Simulation summary

compound; space group; system; theory; remark; net spin magnetisation per cell [μB]; highest spin moment of any atom [μB]
Ni3TeO6; R3; V substituting for Te, 1 in 4; PBEsol; "not the ground state; doubtful"; 21; 1.546